{"formula": "TiVMoCu", "sg": "F-43m", "xc": "optB88-vdW", "calculated band gap [eV]": 0.00}
{"formula": "ordered MgS0.5Te0.5", "sg": "R3m", "xc": "TASK", "calculated band gap [eV]": 3.65}
{"formula": "ScSnTe", "sg": "P4/nmm", "case": "biaxially strained by +0.5% in the (001) plane", "xc": "HSE06 hybrid DFT", "calculated band gap [eV]": 0.00}
{"formula": "Pb3GeSn2", "sg": "P3m1", "xc": "optB88-vdW", "calculated band gap [eV]": 0.00}
{"formula": "HfTaNbCu", "sg": "F-43m", "xc": "HSE06 hybrid DFT", "calculated band gap [eV]": 0.00}
{"formula": "AgBa2TlI6", "sg": "R3", "case": "on the lattice of KBa2TlI6", "xc": "HISS", "calculated band gap [eV]": 4.28}
{"formula": "Ga3ScO6", "sg": "R-3", "xc": "HSE06 hybrid DFT", "calculated band gap [eV]": 4.41}
{"formula": "CdZnS2", "sg": "Pmn21", "case": "on the lattice of CdZnSe2", "xc": "r2SCAN meta-GGA", "calculated band gap [eV]": 1.55}
{"formula": "Tl3TeBr", "sg": "C2/m", "case": "+1.5% biaxial strain in the (100) plane", "xc": "GW (G₀W₀@HSE06)", "calculated band gap [eV]": 1.11}
{"formula": "Nb4Ru3Mo2", "sg": "P-3m1", "xc": "HISS+SOC", "calculated band gap [eV]": 0.00}
{"formula": "GaAs", "sg": "P42/mnm", "case": "+3.6% biaxial strain in the (001) plane", "experimental value": "GaAs (phase not stated): band gap 1.42 eV (approximate, undoped)", "xc": "r2SCAN0", "calculated band gap [eV]": 1.64}
{"formula": "HfSSe", "sg": "Pnma", "xc": "HSE06 hybrid DFT", "calculated band gap [eV]": 1.58}
{"formula": "LuScIn", "sg": "P4/nmm", "xc": "HSE06 hybrid DFT", "calculated band gap [eV]": 0.00}
{"formula": "Mo6B3C", "sg": "Amm2", "xc": "HSE12", "calculated band gap [eV]": 0.00}
{"formula": "TiRu2Al3", "sg": "Pm", "xc": "HSE06 hybrid DFT", "calculated band gap [eV]": 0.00}
{"formula": "ordered KMg0.5Cd0.5As", "sg": "P-4m2", "xc": "HSEsol", "calculated band gap [eV]": 1.17}